Simulation summary

When an O atom (neighbours Ga at 2.00 Å (which has 5 O), Zn at 2.01 Å (4 O), In at 2.06 Å (4 O), Zn at 2.06 Å (4 O); 1.72 Å from the defect) at an O vacancy (charge +2; the missing O was bonded to 2 In and 2 Zn; nearest metals Zn at 2.2 Å, In at 2.2 Å, Zn at 2.6 Å, In at 2.6 Å and Ga at 3.3 Å) in amorphous In-Ga-Zn oxide (In:Ga:Zn = 5:1:6) is calculated with r²SCAN with half a core hole (remark: such values missed their lab check; a learned potential made the glass), the chemical shift of the O K absorption edge onset vs. the same atom with the defect absent is -0.40 eV and the O K-edge absorption centroid shift relative to the same atom without the defect is -0.69 eV.
We ran r²SCAN with half a core hole on an O atom (of a hydroxyl; neighbours Zn at 1.94 Å (which has 4 O), In at 2.07 Å (6 O); H at 1.001 Å; 1.0 Å from the defect) at interstitial H (charge +1; as a hydroxyl; nearest metals Zn at 2.4 Å, Zn at 2.5 Å, In at 2.6 Å, In at 2.9 Å and Zn at 2.9 Å) in amorphous In-Zn oxide (In:Zn = 1:3) (remark: such values missed their lab check; a learned potential made the glass; includes a lasting rearrangement of the glass) and found that its chemical shift of the O K absorption edge onset vs. the same atom with the defect absent is 2.07 eV and its O K-edge absorption centroid shift relative to the same atom without the defect is 1.51 eV.
When an O atom (neighbours Ga at 1.85 Å (which has 4 O), Zn at 2.02 Å (4 O), Ga at 2.15 Å (6 O), In at 2.17 Å (5 O); 3.77 Å from the defect) at an O vacancy (charge +2; the missing O was bonded to 1 In, 2 Ga and 1 Zn; nearest metals In at 2.0 Å, Ga at 2.0 Å, Zn at 2.2 Å, Ga at 2.4 Å and Ga at 3.4 Å) in amorphous oxide with a metal composition of In:Ga:Zn = 2:3:1 is calculated with r²SCAN with half a core hole (remark: such values missed their lab check; a learned potential made the glass; includes a lasting rearrangement of the glass), the chemical shift of the O K absorption edge onset vs. the same atom with the defect absent is 0.94 eV and the O K-edge absorption centroid shift relative to the same atom without the defect is -0.16 eV.
When an O atom (neighbours Ga at 1.84 Å (which has 4 O), Ga at 1.87 Å (5 O), Zn at 2.08 Å (4 O), Zn at 2.17 Å (5 O); 2.47 Å from the defect) at an O vacancy (charge +2; the missing O was bonded to 3 Ga; nearest metals Ga at 2.4 Å, Ga at 2.5 Å, Ga at 2.6 Å, Ga at 2.8 Å and Zn at 3.0 Å) in amorphous gallium zinc oxide with an atomic Ga:Zn ratio of 2:1 is calculated with r²SCAN with a full core hole (remark: such values missed their lab check; a learned potential made the glass; includes a lasting rearrangement of the glass), the chemical shift of the O K absorption edge onset vs. the same atom with the defect absent is 0.28 eV and the O K-edge absorption centroid shift relative to the same atom without the defect is -0.19 eV.
When an O atom (neighbours Ga at 1.84 Å (which has 4 O), In at 2.12 Å (5 O), In at 2.21 Å (6 O); 2.47 Å from the defect) at an O vacancy (charge 0; the missing O was bonded to 2 In and 2 Ga; nearest metals Ga at 1.7 Å, Ga at 1.8 Å, In at 2.0 Å, In at 2.4 Å and In at 3.5 Å) in amorphous oxide with a metal composition of In:Ga:Zn = 3:2:1 is calculated with r²SCAN with a full core hole (remark: such values missed their lab check; a learned potential made the glass; includes a lasting rearrangement of the glass), the chemical shift of the O K absorption edge onset vs. the same atom with the defect absent is -0.22 eV and the O K-edge absorption centroid shift relative to the same atom without the defect is -0.32 eV.
When an O atom (neighbours Zn at 1.98 Å (which has 3 O), Zn at 2.09 Å (5 O), In at 2.20 Å (6 O), In at 2.23 Å (5 O); 2.45 Å from the defect) at an O vacancy (charge 0; the missing O was bonded to 3 In and 1 Zn; nearest metals In at 1.7 Å, Zn at 1.8 Å, In at 2.2 Å, In at 3.0 Å and In at 3.3 Å) in amorphous indium zinc oxide with an atomic In:Zn ratio of 2:1 is calculated with LAK with a full core hole on r²SCAN geometries (remark: such values missed their lab check; a learned potential made the glass; it may ionize in a larger cell), the chemical shift of the O K absorption edge onset vs. the same atom with the defect absent is -0.33 eV and the O K-edge absorption centroid shift relative to the same atom without the defect is -0.43 eV.
When an O atom (neighbours Ga at 1.89 Å (which has 6 O), In at 2.23 Å (6 O), In at 2.26 Å (6 O), In at 2.28 Å (4 O); 3.51 Å from the defect) at an O vacancy (charge 0; the missing O was bonded to 2 In and 2 Ga; nearest metals In at 1.7 Å, Ga at 1.7 Å, In at 2.1 Å, Ga at 2.9 Å and Ga at 3.6 Å) in amorphous indium gallium oxide with an atomic In:Ga ratio of 2:1 is calculated with r²SCAN with half a core hole (remark: such values missed their lab check; a learned potential made the glass; includes a lasting rearrangement of the glass), the chemical shift of the O K absorption edge onset vs. the same atom with the defect absent is -0.79 eV and the O K-edge absorption centroid shift relative to the same atom without the defect is 0.11 eV.
When an O atom (neighbours Ga at 1.77 Å (which has 4 O), Ga at 1.80 Å (4 O); 2.2 Å from the defect) at an O vacancy (charge +2; the missing O was bonded to 1 In and 2 Ga; nearest metals Ga at 2.0 Å, In at 2.4 Å, Ga at 2.5 Å, Ga at 3.4 Å and Ga at 3.7 Å) in amorphous indium gallium oxide with an atomic In:Ga ratio of 1:5 is calculated with r²SCAN with a full core hole (remark: such values missed their lab check; a learned potential made the glass; the structure isn't a minimum in HSE06; includes a lasting rearrangement of the glass), the chemical shift of the O K absorption edge onset vs. the same atom with the defect absent is -1.63 eV and the O K-edge absorption centroid shift relative to the same atom without the defect is -0.56 eV.
When an O atom (neighbours Ga at 1.83 Å (which has 4 O), Zn at 1.89 Å (3 O), In at 2.11 Å (5 O); 3.67 Å from the defect) at an O vacancy (charge +2; the missing O was bonded to 1 In and 2 Zn; nearest metals Zn at 2.0 Å, Zn at 2.4 Å, In at 2.7 Å, Ga at 3.1 Å and Ga at 3.5 Å) in amorphous oxide with a metal composition of In:Ga:Zn = 1:1:2 is calculated with LAK with a full core hole on r²SCAN geometries (remark: such values missed their lab check; a learned potential made the glass), the chemical shift of the O K absorption edge onset vs. the same atom with the defect absent is -0.26 eV and the O K-edge absorption centroid shift relative to the same atom without the defect is 0.52 eV.
We ran LAK with a full core hole on r²SCAN geometries on an O atom (of a hydroxyl; neighbours In at 2.12 Å (which has 5 O), In at 2.25 Å (6 O), In at 2.44 Å (6 O); H at 1.042 Å; 1.04 Å from the defect) at interstitial H (charge +1; as a hydroxyl; nearest metals In at 2.6 Å, In at 2.6 Å, In at 2.7 Å, In at 2.7 Å and In at 2.8 Å) in amorphous oxide with a metal composition of In:Ga:Zn = 5:1:3 (remark: such values missed their lab check; a learned potential made the glass) and found that its chemical shift of the O K absorption edge onset vs. the same atom with the defect absent is 1.54 eV and its O K-edge absorption centroid shift relative to the same atom without the defect is 1.43 eV.
When an O atom (neighbours Zn at 1.89 Å (which has 3 O), Zn at 1.94 Å (4 O), Zn at 1.98 Å (4 O), Zn at 2.00 Å (4 O); 3.04 Å from the defect) at an O vacancy (charge +2; the missing O was bonded to 1 In and 3 Zn; nearest metals Zn at 2.4 Å, Zn at 2.5 Å, Zn at 2.7 Å, Zn at 3.1 Å and In at 3.1 Å) in amorphous indium zinc oxide with an atomic In:Zn ratio of 1:5 is calculated with r²SCAN with half a core hole (remark: such values missed their lab check; a learned potential made the glass; includes a lasting rearrangement of the glass), the chemical shift of the O K absorption edge onset vs. the same atom with the defect absent is -0.24 eV and the O K-edge absorption centroid shift relative to the same atom without the defect is 0.17 eV.
We ran LAK with a full core hole on r²SCAN geometries on an O atom (neighbours Ga at 1.88 Å (which has 4 O), Zn at 1.94 Å (4 O), Zn at 2.05 Å (4 O), Zn at 2.27 Å (4 O); 2.79 Å from the defect) at an O vacancy (charge +2; the missing O was bonded to 4 Zn; nearest metals Zn at 2.1 Å, Zn at 2.6 Å, Zn at 2.7 Å, Zn at 2.8 Å and Zn at 3.4 Å) in amorphous Ga-Zn oxide (Ga:Zn = 1:5) (remark: such values missed their lab check; a learned potential made the glass) and found that its chemical shift of the O K absorption edge onset vs. the same atom with the defect absent is -0.36 eV and its O K-edge absorption centroid shift relative to the same atom without the defect is 0.13 eV.
We ran LAK with a full core hole on r²SCAN geometries on an O atom (neighbours In at 2.03 Å (which has 4 O), In at 2.11 Å (5 O), In at 2.13 Å (6 O); 3.08 Å from the defect) at an O vacancy (charge +2; the missing O was bonded to 2 In and 1 Ga; nearest metals Ga at 2.0 Å, In at 2.5 Å, In at 3.0 Å, In at 3.2 Å and Ga at 3.4 Å) in amorphous In-Ga oxide (In:Ga = 3:1) (remark: such values missed their lab check; a learned potential made the glass; includes a lasting rearrangement of the glass) and found that its chemical shift of the O K absorption edge onset vs. the same atom with the defect absent is -0.80 eV and its O K-edge absorption centroid shift relative to the same atom without the defect is 0.06 eV.
We ran r²SCAN with a full core hole on an O atom (of a hydroxyl; neighbours Ga at 1.89 Å (which has 4 O), Ga at 1.92 Å (4 O); H at 0.973 Å; 0.97 Å from the defect) at interstitial H (charge +1; as a hydroxyl; nearest metals Ga at 2.4 Å, Ga at 2.5 Å, Ga at 2.7 Å, Ga at 3.0 Å and Ga at 3.5 Å) in amorphous Ga2O3 (remark: such values missed their lab check; a learned potential made the glass; includes a lasting rearrangement of the glass) and found that its chemical shift of the O K absorption edge onset vs. the same atom with the defect absent is 1.51 eV and its O K-edge absorption centroid shift relative to the same atom without the defect is 0.73 eV.
We ran r²SCAN with a full core hole on an O atom (of a hydroxyl; neighbours Zn at 1.94 Å (which has 4 O), In at 2.06 Å (5 O); H at 0.987 Å; 0.99 Å from the defect) at interstitial H (charge +1; as a hydroxyl; nearest metals Zn at 2.5 Å, In at 2.7 Å, Zn at 2.7 Å, In at 2.8 Å and In at 3.5 Å) in amorphous oxide with a metal composition of In:Ga:Zn = 2:1:2 (remark: such values missed their lab check; a learned potential made the glass; includes a lasting rearrangement of the glass) and found that its chemical shift of the O K absorption edge onset vs. the same atom with the defect absent is 2.03 eV and its O K-edge absorption centroid shift relative to the same atom without the defect is 1.09 eV.
We ran r²SCAN with half a core hole on an O atom (of a hydroxyl; neighbours Ga at 2.04 Å (which has 5 O), In at 2.26 Å (5 O), In at 2.42 Å (6 O); H at 0.976 Å; 0.98 Å from the defect) at interstitial H (charge +1; as a hydroxyl; nearest metals Ga at 2.5 Å, In at 2.8 Å, In at 2.9 Å, In at 3.0 Å and In at 3.0 Å) in low-density amorphous InGaZnO4 (4.75 g/cm³) (remark: such values missed their lab check; a learned potential made the glass; includes a lasting rearrangement of the glass) and found that its chemical shift of the O K absorption edge onset vs. the same atom with the defect absent is 2.21 eV and its O K-edge absorption centroid shift relative to the same atom without the defect is 1.27 eV.
When an O atom (of a hydroxyl; neighbours Ga at 1.89 Å (which has 4 O), Zn at 2.10 Å (5 O), Zn at 2.21 Å (4 O); H at 0.977 Å; 0.98 Å from the defect) at interstitial H (charge +1; as a hydroxyl; nearest metals Zn at 2.3 Å, Ga at 2.5 Å, Ga at 2.6 Å, Zn at 2.7 Å and Ga at 3.1 Å) in amorphous oxide with a metal composition of In:Ga:Zn = 1:3:6 is calculated with LAK with a full core hole on r²SCAN geometries (remark: such values missed their lab check; a learned potential made the glass), the chemical shift of the O K absorption edge onset vs. the same atom with the defect absent is 2.10 eV and the O K-edge absorption centroid shift relative to the same atom without the defect is 0.76 eV.
We ran r²SCAN with half a core hole on an O atom (neighbours Ga at 1.80 Å (which has 4 O), In at 2.05 Å (6 O), In at 2.16 Å (6 O); 2.2 Å from the defect) at an O vacancy (charge +2; the missing O was bonded to 1 In and 2 Ga; nearest metals Ga at 2.3 Å, In at 2.5 Å, Ga at 2.6 Å, In at 3.1 Å and In at 3.6 Å) in amorphous oxide with a metal composition of In:Ga:Zn = 2:1:1 (remark: such values missed their lab check; a learned potential made the glass) and found that its chemical shift of the O K absorption edge onset vs. the same atom with the defect absent is 0.19 eV and its O K-edge absorption centroid shift relative to the same atom without the defect is 0.23 eV.